We ran binary-encounter-Bethe (BEB) theory on G0W0 levels//ωB97X-D3(BJ) on gaseous Sn(vinyl)4 (name: tetravinyltin) (remark: not checked against measurements) and found that its electron energy at the ionization cross section maximum is 68 eV.